First-principles data

formula, space group, case, functional, remark, formation energy E_f [eV]
Yb4Bi3, I-43d, "neutral Yb vacancy, 28-atom cell, Yb-rich", r²SCAN, doubtful, 2.55